According to r²SCAN+rVV10, a Hf atom (in C3H12HfN3; bonded to 3 N, and to 2 N of the surface) of the adsorbed product of the step N-Hf(NH2)(NEtMe)2* + NH3 → N-Hf(NH2)2(NEtMe)* + HNEtMe (earlier: Hf(NEtMe)4 binds at N-H and loses NEtMe as HNEtMe, then NH3 replaces the grafted group's NEtMe with NH2, releasing HNEtMe) on β-Si₃N₄(0001) surface with 6.0 NH₂ and 6.0 NH groups per nm² (coverage = 0.67/nm2) (remark: the product may have lower forms) has a shortest Hf-N bond distance of 2.04 Å, a d_max(Hf–N) of 2.09 Å, a shortest Hf(adsorbate)–N(surface) bond length of 2.12 Å, a length of the longest bond from hafnium to surface nitrogen of 2.59 Å and a z − z(top heavy atom of the adsorbate-free surface) of 1.6 Å.
At the r²SCAN+rVV10 level, a Hf atom (in C6H18HfN3; bonded to 3 N, and to 2 O of the surface) of reacted Hf(NMe2)4 (split into C6H18HfN3 (on Hf and O) and C2H7N (with H from the slab, with no bond to the surface)) on hydroxylated monoclinic HfO2(-111), with 2.3 terminal OH and 2.3 bridging OH per nm² (coverage 0.76 per nm²) (remark: other products may be lower) shows a shortest Hf-N bond distance of 2.06 Å, a d_max(Hf–N) of 2.19 Å, a shortest Hf(adsorbate)–O(surface) bond length of 1.92 Å, a length of the longest bond from hafnium to surface oxygen of 2.19 Å and a z − z(top heavy atom of the adsorbate-free surface) of 0.9 Å.